melt-quenched amorphous Si0.49La0.46Y0.05O1.122N0.415 by r2SCAN meta-GGA (remark: a learned potential made the glass) -> formation energy -2.816 eV/atom
melt-quenched amorphous Ge24Si13As19Te9.7Se34.3 by r2SCAN+D3 (remark: a learned potential made the glass) -> formation energy -0.104 eV/atom
melt-quenched amorphous Si–La–O (30.5 at.% Si, 3.4 at.% La and 66.1 at.% O) by r2SCAN meta-GGA (remark: a learned potential made the glass) -> formation energy -2.982 eV/atom
melt-quenched amorphous Ge9As8Se83 by r2SCAN+D3 (remark: a learned potential made the glass) -> formation energy -0.014 eV/atom